Simulation summary

Calculations on Bi2O8PtZn (space group P2/m) with PET-OMat-S (machine-learned potential) yield a VRH shear modulus G of 60.40 GPa, a VRH-averaged elastic modulus E of 157.2 GPa, a Poisson's ratio (Hill) of 0.302, a longitudinal sound velocity vl (polycrystalline) of 4.967 km/s, a transverse elastic wave velocity in the polycrystal of 2.648 km/s and a Debye temperature from elastic constants of 375.0 K.

Calculations on Au6GaPd (space group I4/mmm) with HSE yield a calculated band-gap energy of 0.0 eV.

With TM, we obtain for CuBC4N4 (space group P-43m) (+2% biaxial strain in the (110) plane) a strain energy Es of 1.438 meV per atom and an average in-plane stress (σxx + σyy)/2 (tensile > 0) of 0.864 GPa.

Calculations on B2Ir3Pu (space group P6/mmm) (biaxial ε∥ = +0.8%, (0001) plane) with r²SCAN (remark: doubtful) yield a lowest optical phonon frequency at Γ (imaginary shown as negative) of 79.62 cm^-1.

With GGA-PBEsol, we obtain for ordered In0.4Al0.6As0.6Sb0.4 (space group Imm2) a hole effective mass (harmonic mean over directions) of 0.101 m₀, a VRH shear modulus G of 28.91 GPa, a VRH-averaged elastic modulus E of 74.33 GPa, a Poisson's ratio (Hill) of 0.285 and an estimated Vickers hardness (empirical correlation) of 4.366 GPa.

Calculations on Ga5Sn3 (space group P4/mmm) with GGA-PBEsol yield a D(E) averaged from about 0.2 eV below to about 0.2 eV above EF of 0.465 states/eV per atom.

With HSE, we obtain for NScTi2 (space group R-3m) (constrained to the Ti2GaN lattice) a Debye temperature from elastic constants of 559.9 K.

Calculations on a sheet of AmOBr with PBEsol+U yield a VBM depth below vacuum of 6.4 eV.

With optB88-vdW, we obtain for GaPdZr (space group P63/mmc) a D(E) averaged from about 0.2 eV below to about 0.2 eV above EF of 0.534 states/eV per atom.

Calculations on Cu4SnSb (space group P4mm) with SevenNet-l3i5 (machine-learned potential) yield a formation enthalpy of 0.0 eV atom⁻¹.

With MS-B86bl, we obtain for Fe2Hf (space group Fd-3m) a volume of 14 Å^3/atom.

With r²SCAN, we obtain for Zr2Al2C3 (space group C2/m) a formation enthalpy of -0.5 eV atom⁻¹.

Calculations on Mo2Re2TaTi (space group Imm2) (P = 10 GPa) with MS-PBEl yield a D(E) averaged from about 0.2 eV below to about 0.2 eV above EF of 1.042 states/eV per atom.

With DFT-LDA, we obtain for AgCoCuNi (space group Pmm2) (ε_[001] = -0.5%, uniaxial) an orbital moment of the most magnetic element of 0.114 μ_B, a strain energy Es of 0.205 meV per atom and a longitudinal stress in uniaxial tension (+) or compression (−) of -0.941 GPa.

With PBEsol+D3(BJ), we obtain for Mg2PbS4Zn (space group P3m1) a calculated direct band gap of 1.569 eV.

Calculations on C2GaGeMo4 (space group P-6m2) (uniaxial [0001] strain of -4.5%, laterally clamped) with TM yield a calculated band-gap energy of 0.0 eV.